Computed values

r²SCAN run on rhombohedral MgCo2BiO6 (space group R3, no. 146), at 4 GPa finished: theoretical bandgap = 0.0 eV
GGA-PBEsol run on trigonal Au5Ag4Sb (space group P3m1, no. 156), at 4 GPa finished: atomic volume = 19 A^3/atom
HLE17 run on YAB (YAl3B4O12) (space group R32, no. 155), at 12 GPa (remark: doubtful) finished: electron effective mass m* = 3.47 m₀
r²SCAN run on rhombohedral ZnIn4As4S (space group R3m, no. 160) finished: enthalpy of formation = -0.5 eV per atom
PET-OMat-S (machine-learned potential) run on hexagonal TiVGe (space group P-62m, no. 189) finished: wavenumber of the lowest-lying optical phonon at the Brillouin zone centre (negative if imaginary) = 131.5 cm-1
PET-OMAD-S+D3(BJ) (machine-learned potential) run on TiSeS4 (space group P2/m), -1.2% biaxial strain in the (100) plane finished: total energy per atom referenced to zero strain = 2.653 meV per atom, half-trace of the in-plane stress tensor (compression negative) = -1.971 GPa
LDA run on tetragonal Co4LiGaGe2 (space group P4/mmm, no. 123) (remark: doubtful: it includes the strain energy of another functional's geometry) finished: enthalpy of formation = -0.3 eV per atom
r²SCAN run on Mg2CuAlS4 (space group I-42m) finished: density = 2.720 g/cc, average nearest-neighbor distance = 2.316 Å, a-axis length = 5.472 Å, cell parameter along the c axis = 10.90 Å, mean bond length between the S site and its 4 nearest neighbours = 2.368 Å
PET-OMat-S (machine-learned potential) run on hexagonal Mo4GeC2P (space group P-6m2, no. 187) finished: GH = 91.20 GPa, Young's modulus (Voigt–Reuss–Hill average) = 238.8 GPa, second-order elastic constant C11 = 288.6 GPa, second-order elastic constant C12 = 132.9 GPa, second-order elastic constant C13 = 175.9 GPa, second-order elastic constant C33 = 359.7 GPa
rVV10 run on monoclinic TiAsTe4 (space group P2/m, no. 10) finished: electronic density of states near the Fermi level (within about 0.2 eV) = 0.507 states/eV per atom
BEEF-vdW run on Mo5CuAl4 (space group P4/mmm) finished: atomic volume = 15 A^3/atom
r2SCAN-L run on rhombohedral RuAlO3 (space group R-3, no. 148) finished: electronic density of states near the Fermi level (within about 0.2 eV) = 0.342 states/eV per atom, spin polarization P close to the Fermi level = -99.68 %, maximum local spin moment = 0.871 Bohr magnetons
r2SCAN+rVV10 run on trigonal MoV3S4Se4 (space group P3m1, no. 156) (remark: doubtful) finished: atomic volume = 19 A^3/atom
rVV10 run on hexagonal Xe (space group P63/mmc, no. 194), at 6 GPa finished: atomic volume = 39 A^3/atom
SevenNet-l3i5 (machine-learned potential) run on rhombohedral MgTiCl6 (space group R-3, no. 148) finished: incompressibility = 20 GPa
GGA-PBEsol run on orthorhombic W3MoO12 (space group Pmmm, no. 47) (remark: doubtful) finished: directionally averaged hole effective mass (harmonic mean) = 1.690 m₀
SevenNet-0+D3(BJ) (machine-learned potential) run on orthorhombic LaTaO4, -1.5% [100] uniaxial strain finished: total energy per atom referenced to zero strain = 2.776 meV per atom, applied uniaxial stress (σ > 0 for tension) = -4.281 GPa
LDA run on orthorhombic TaVNi4 (space group Pmmn, no. 59) finished: atomic volume = 12 A^3/atom
HSE run on Cs2NaGaBr6 (space group Fm-3m) finished: electron effective mass m* = 0.34 m₀
MACE-MPA-0 (machine-learned potential) run on hexagonal Zr2NiAsP (space group P63/mmc, no. 194) finished: GH = 91.60 GPa, Young's modulus (Voigt–Reuss–Hill average) = 232.9 GPa, second-order elastic constant C11 = 284.3 GPa, second-order elastic constant C12 = 112.6 GPa, second-order elastic constant C13 = 125.7 GPa, second-order elastic constant C33 = 236.5 GPa
GGA-PBEsol run on monoclinic LiSeAsS (space group Cm, no. 8), +0.5% equibiaxial strain in (100) finished: theoretical lowest direct bandgap = 0.501 eV
TASK run on hexagonal BaHgBi (space group P63/mmc, no. 194) finished: electronic density of states near the Fermi level (within about 0.2 eV) = 0.417 states/eV per atom
HSE run on rhombohedral NiB4 (space group R-3m, no. 166) finished: enthalpy of formation = 0.0 eV per atom
GGA-PBEsol run on cubic CsNa2Sb (space group Fm-3m, no. 225) finished: atomic volume = 32 A^3/atom
GGA-PBEsol run on Ta7Co6 μ phase, +2% [0001] uniaxial strain finished: electronic density of states near the Fermi level (within about 0.4 eV) = 1.105 states/eV per atom, total energy per atom referenced to zero strain = 5.793 meV per atom, applied uniaxial stress (σ > 0 for tension) = 6.612 GPa
PET-OMAD-S (machine-learned potential) run on monoclinic Ba2SrWO6 (space group C2/m, no. 12), +2.25% equibiaxial strain in (010) finished: atomic volume = 16 A^3/atom
PET-OMat-S (machine-learned potential) run on tetragonal CuAl3As2Te2 (space group P-4m2, no. 115) finished: GH = 30.84 GPa, Young's modulus (Voigt–Reuss–Hill average) = 78.66 GPa, second-order elastic constant C11 = 105.2 GPa, second-order elastic constant C12 = 26.57 GPa, second-order elastic constant C13 = 43.98 GPa, second-order elastic constant C33 = 86.39 GPa
r2SCAN+rVV10 run on monoclinic C2H2N6O4 (space group P21/c, no. 14), at 6 GPa (remark: doubtful) finished: electron effective mass m* = 4.55 m₀
r²SCAN run on Mg3Pd4Ga2 (space group P-3m1), +1.2% biaxial strain in the (0001) plane finished: a-axis length = 4.429 Å, cell parameter along the c axis = 8.294 Å, density = 7.521 g/cc, average nearest-neighbor distance = 2.660 Å, minimum distance from Mg to its nearest neighbors = 2.650 Å, largest Mg–ligand distance in the first coordination shell = 3.293 Å
r2SCAN+rVV10 run on orthorhombic Fe2Pd3Ni3 (space group Pmmm, no. 47), -1% equibiaxial strain in (001) finished: electronic density of states near the Fermi level (within about 0.2 eV) = 0.601 states/eV per atom, spin polarization P close to the Fermi level = -56.04 %, maximum local spin moment = 3.406 Bohr magnetons, mL (most magnetic element) = 0.048 Bohr magnetons, total energy per atom referenced to zero strain = 2.220 meV per atom, half-trace of the in-plane stress tensor (compression negative) = -2.824 GPa
r2SCAN+rVV10 run on tetragonal SnO (space group I4/m, no. 87), -1.2% equibiaxial strain in (100) (remark: doubtful) finished: electron effective mass m* = 0.56 m₀
mTASK run on cotunnite (PbCl2) (space group Pnma) finished: electron effective mass m* = 0.89 m₀